## Se-substitutional H in freestanding ML GaSe
HSE06 results
highest stable charge state: 1 e
stable charge state, min.: -1 e

## ordered Ga0.125Al0.875N (No. 8), As_Ga defect, an ordered alloy
DD-RSH-CAM results
remark: a further charge may be stable
maximum stable charge state: 2 e
lowest charge state that is stable: -2 e

## ferroelectric LiTaO3 (R3c), C on Ta's site
r²SCAN with HSE06 band edges results
remark: this method missed its lab check
maximum stable charge state: 3 e
lowest charge state that is stable: -1 e

## wurtzite ZnO (P63mc), As on Zn's site
r²SCAN with HSE06 band edges results
remark: a further charge may be stable
maximum stable charge state: 3 e
lowest charge state that is stable: 1 e

## HfO2 (Pca21), W on Hf's site
r²SCAN with HSE06 band edges results
maximum stable charge state: 2 e
lowest charge state that is stable: -4 e

## 4H-silicon carbide, La_Si defect, on the 2a site with 4 C neighbours at a mean 1.88 Å
DD-RSH-CAM results
remark: this method missed its lab check
maximum stable charge state: 2 e
lowest charge state that is stable: -1 e

## cubic aluminium phosphide, Cr_Al defect
DD-RSH-CAM results
remark: this method missed its lab check
maximum stable charge state: 1 e
lowest charge state that is stable: -1 e

## tetragonal PTO (No. 99), Cl_i defect
r²SCAN with HSE06 band edges results
remark: a lower state may be missing; the guest may have taken a host atom's site
maximum stable charge state: 1 e
lowest charge state that is stable: -1 e

## gallium(III) arsenide (GaAs), H_As defect
DD-RSH-CAM results
remark: a further charge may be stable
maximum stable charge state: 2 e
lowest charge state that is stable: -2 e

## wurtzite CdS (P63mc), interstitial Ti
r²SCAN+rVV10 with HSE06 band edges results
remark: a lower state may be missing; a further charge may be stable
maximum stable charge state: 3 e
lowest charge state that is stable: 0.00 e

## germanium (Ge), Au_i defect
HSE06 results
remark: a lower state may be missing; this method missed its lab check
maximum stable charge state: 1 e

## zinc-blende InP (F-43m), Bi on P's site
HSE06 results
remark: a charge may not be stable
maximum stable charge state: 1 e
lowest charge state that is stable: 0.00 e

## Sn adatom defect in free-standing monolayer MoSe2 (2H phase)
HSE06 results
remark: a charge is only barely stable
highest stable charge state: 2 e
stable charge state, min.: 0.00 e

## bixbyite In2O3 (Ia-3), interstitial B
DD-RSH-CAM results
remark: a lower state may be missing; this method missed its lab check
maximum stable charge state: 3 e
lowest charge state that is stable: 0.00 e

## B-tantala, Cr_i defect
HSE06 results
remark: a lower state may be missing; a further charge may be stable; a charge may not be stable; the carriers may be the host's own; this method missed its lab check
maximum stable charge state: 6 e

## 2H-tungsten diselenide, Pb_W defect
r²SCAN+rVV10 with HSE06 band edges results
remark: a charge may not be stable
maximum stable charge state: 1 e

## magnesium aluminum oxide spinel, C_Mg defect
r²SCAN with HSE06 band edges results
remark: a further charge may be stable
maximum stable charge state: 2 e
lowest charge state that is stable: -2 e

## ordered Sc0.125Al0.875N (No. 8), La_Sc defect, an ordered alloy
DD-RSH-CAM results
remark: the carriers may be the host's own; a charge may not be stable
maximum stable charge state: 2 e

## ordered In0.75Al0.25As (No. 215), Mg_Al defect, an ordered alloy
DD-RSH-CAM results
remark: this method missed its lab check
maximum stable charge state: 0.00 e
lowest charge state that is stable: -1 e

## calcium fluoride (CaF2) (No. 225), Sc_Ca defect
HSE06 results
remark: this method missed its lab check
maximum stable charge state: 1 e

## alpha-SnO (P4/nmm), interstitial Li
HSE06 results
remark: a lower state may be missing; this method missed its lab check
maximum stable charge state: 1 e
lowest charge state that is stable: 0.00 e

## magnesia (MgO), La_Mg defect
r²SCAN with HSE06 band edges results
remark: a further charge may be stable; this method missed its lab check
maximum stable charge state: 1 e
lowest charge state that is stable: 0.00 e

## boron carbide (B4C) (No. 8), Fe_i defect
r²SCAN with HSE06 band edges results
remark: a lower state may be missing
maximum stable charge state: 2 e
lowest charge state that is stable: -2 e

## hexagonal lanthana (No. 164), Bi_La defect
r²SCAN with HSE06 band edges results
remark: a further charge may be stable
maximum stable charge state: 0.00 e
lowest charge state that is stable: -4 e